Computed values

GeSi$_{7}$C$_{8}$ in No. 115 | r2SCAN meta-GGA | hole mass (harmonic mean over directions): 0.499 m_e
Be$_{2}$CuInS$_{4}$ (beryllium copper indium sulfide) in No. 121 | r2SCAN+D4 | hole mass (harmonic mean over directions): 0.596 m_e
Na$_{3}$HF$_{2}$ in No. 164 | LAK (remark: doubtful) | hole mass (harmonic mean over directions): 1.995 m_e
CdBeZn$_{2}$S$_{4}$ (cadmium beryllium zinc sulfide) in No. 160 | DFT (PBEsol) | hole mass (harmonic mean over directions): 0.514 m_e | shear modulus (Hill average): 30.41 GPa | Young's modulus (Hill average): 80.39 GPa | elastic constant C11: 115.5 GPa | elastic constant C12: 50.63 GPa
Ba2SrCl6 in P-62m | EV93 | hole mass (harmonic mean over directions): 1.466 m_e
Al$_{3}$InAs$_{2}$Sb$_{2}$ in No. 160 | TASK | hole mass (harmonic mean over directions): 0.240 m_e
Li$_{2}$Pb$_{2}$S$_{3}$ (lithium lead sulfide) in No. 12 | r2SCAN+rVV10 | hole mass (harmonic mean over directions): 0.606 m_e
Cu$_{2}$TiBr$_{6}$ (copper titanium bromide) in No. 148 | DFT (PBEsol) | hole mass (harmonic mean over directions): 0.896 m_e
Zn$_{3}$CdS$_{3}$Se in No. 160 | r2SCAN meta-GGA | hole mass (harmonic mean over directions): 0.427 m_e
Al$_{4}$GaN$_{2}$P$_{3}$ in No. 119 | r2SCAN+SOC (remark: doubtful: the gap is so narrow that the bands may be inverted) | hole mass (harmonic mean over directions): 0.335 m_e
Ag$_{2}$AuGaF$_{6}$ (silver gold gallium fluoride) in No. 12 | MGGAC | hole mass (harmonic mean over directions): 2.578 m_e
Mg$_{4}$SrSO$_{4}$ in No. 12 | DFT (PBEsol) (remark: doubtful) | hole mass (harmonic mean over directions): 0.651 m_e
Pb3ZnSe4 in I-42m | MS-B86bl | hole mass (harmonic mean over directions): 0.561 m_e
CuIn3P2Se2 in P-4m2 | r2SCAN+rVV10 (remark: doubtful: the gap is so narrow that the bands may be inverted) | hole mass (harmonic mean over directions): 0.130 m_e
AgCdPO$_{4}$ in No. 82 | AM05 | hole mass (harmonic mean over directions): 3.427 m_e
MgBaAsH in No. 129 | DFT (PBEsol) | hole mass (harmonic mean over directions): 0.399 m_e | shear modulus (Hill average): 25.97 GPa | Young's modulus (Hill average): 63.60 GPa | elastic constant C11: 94.88 GPa | elastic constant C12: 15.01 GPa